First-principles data

When Hf2ZrNi4Ge2Si2 in Imm2 is calculated with AM05 (remark: doubtful: it includes the strain energy of another functional's geometry), the alloy formation enthalpy from the Immm parent compounds Zr3Ni4Ge2Si2 and Hf3Ni4Ge2Si2 is 6.753 meV atom⁻¹.